First-principles data

With r2SCAN+rVV10, we obtain for the band of the rock of NH2 bonded to Si (the higher in wavenumber of 2 such; 2 modes per cell) at the reacting site after the step N-H* + HfCl4 → N-HfCl3* + HCl on (10-10) face of beta-Si3N4 carrying 4.5 NH2 sites and 4.5 NH sites per nm² (1.3 nm² cell) (remark: not checked against measurements; the product may have lower forms) an infrared intensity (per cell, field normal to the surface) of 2.1 km/mol.
Calculations on the band of the O-H stretch of OH bonded to Si (one mode per cell) at the reacting site before the step O-MoOCl3* + H2O → O-MoOCl2(OH)* + HCl (earlier: MoOCl4 binds at O-H and loses Cl as HCl) on hydroxylated α-cristobalite SiO2(101) (single silanols, 4.9 OH/nm²) (1.6 nm² cell) with PBEsol (remark: not checked against measurements) yield an infrared intensity (per cell, field normal to the surface) of 8.9 km/mol.
Calculations on the band of the antisymmetric C-H stretch of CH3 bonded to O (mixed with the symmetric C-H stretch of CH3 bonded to C; 2 modes per cell) at the reacting site after the step Si-H* + Hf(MeCp)2Me(OMe) → Si-Hf(MeCp)2(OMe)* + CH4 on Si(100)-(2×1):H with one H bonded to each Si of every dimer (1.2 nm² cell) with rev-vdW-DF2 (remark: not checked against measurements; the product may have lower forms) yield an infrared intensity (per cell, field normal to the surface) of 12 km/mol.
Calculations on the band of the Mo-O stretch of O bonded to Mo (mixed with the twist of NH2 bonded to Al and Mo; bend of NH bonded to three Al; the lower in wavenumber of 2 such; one mode per cell) at the reacting site after the step N-H* + MoO2Cl2 → N-MoO2Cl* + HCl on AlN(10-10) with all Al on-top sites singly occupied by NH2 and all N on-top sites by H (0.9 nm² cell) with r2SCAN+rVV10 (remark: not checked against measurements; the product may have lower forms) yield an infrared intensity (per cell, field normal to the surface) of 30 km/mol.
Calculations on the band of the C-C stretch of CH bonded to two C, Mo and Pt (mixed with the bend of CH bonded to two C and three Mo; the higher in wavenumber of 2 such; one mode per cell) at the reacting site after the step Pt(MeCp)Me3 → Pt(MeCp)Me2* + Me* on Mo(110) (clean) (1.1 nm² cell) with rev-vdW-DF2 (remark: not checked against measurements; other bonds also changed, which the equation doesn't show; the product may have lower forms) yield an infrared intensity (per cell, field normal to the surface) of 0.3 km/mol.
With r2SCAN+rVV10, we obtain for the band of the rock of CH3 bonded to Si (mixed with the antisymmetric Si-C stretch of CH3 bonded to Si; the 3rd highest in wavenumber of 3 such; 2 modes per cell) at the reacting site after the step O-H* + SiMe3(NMe2) → O-SiMe3* + HNMe2 on OH/H-terminated Ge(100)-(2×1) (one of each per dimer, all OH on the same side of the dimer row) (1.3 nm² cell) (remark: not checked against measurements; the product may have lower forms) an infrared intensity (per cell, field normal to the surface) of 0.1 km/mol.
With PBEsol, we obtain for the band of the C-H stretch of CH bonded to two C and Ru (4 modes per cell) at the reacting site after the step O-H* + Ru(EtCp)2 → O-Ru(EtCp)* + EtCpH on hydroxyl-covered (0001) face of alpha-Al2O3 with 15.3 bridged OH groups/nm² (1.4 nm² cell) (remark: not checked against measurements; the product may have lower forms; rough, from few k-points) an infrared intensity (per cell, summed over both in-plane directions) of 61 km/mol.